Ca2In2Ga (C2/m, no. 12)
functional: r2SCAN meta-GGA
average Bader volume of Ca: 16.0 Å³
average Bader volume of In: 36.9 Å³
average Bader volume of Ga: 28.1 Å³

C30H22N2 (P-1, no. 2)
functional: r2SCAN+rVV10
electron mass 14° off the c-axis: 2.5 mₑ
conduction-band effective mass at 26° from the a axis: 16 mₑ
effective mass of electrons (20° from the normal to the a–c plane): 28 mₑ

KCu2TcBr8 (P-1, no. 2)
functional: r2SCAN+rVV10 shifted to the HSE06 gap
RI (long-wavelength limit): 2.49
electronic contribution to the dielectric constant: 6.22
refractive index at 589 nm: 2.16
birefringence in the long-wavelength limit: 0.419
Δn at 589 nm: 0.722
threshold energy for direct absorption of 1 per micrometer: 0.91 eV

Zr6SnTe (Pm-3, no. 200)
functional: r2SCAN meta-GGA
cell volume per atom: 22.1 Å³/atom

Ta3Pd3Te14 (P2_1/m, no. 11)
functional: r2SCAN+rVV10
occupation n_4d per Pd atom: 9.2
centroid of the occupied Pd 4d PDOS (E_F = 0): -3.82 eV
occupation n_5d per Ta atom: 4.0
centroid of the occupied Ta 5d PDOS (E_F = 0): -2.96 eV
occupation n_5s per Te atom: 1.8
centroid of the occupied Te 5s PDOS (E_F = 0): -11.53 eV

K2HgS2 (Pbcm, no. 57)
functional: r2SCAN+rVV10
heat of formation: -1.01 eV per atom

Cs3SmP2S8 (P2_1/c, no. 14)
functional: r2SCAN+rVV10
elastic tensor component C44: 7.8 GPa
elastic tensor component C55: 7.5 GPa
elastic tensor component C66: 10.2 GPa
elastic tensor component C15: -1.2 GPa
elastic tensor component C25: -1.3 GPa
elastic tensor component C35: 0.1 GPa

Y3Ni7B2 (P6_3/mmc, no. 194)
functional: r2SCAN meta-GGA
shortest Ni–B distance: 2.03 angstrom
Ni–Ni nearest-neighbor distance: 2.51 angstrom
shortest Y–Ni distance: 2.90 angstrom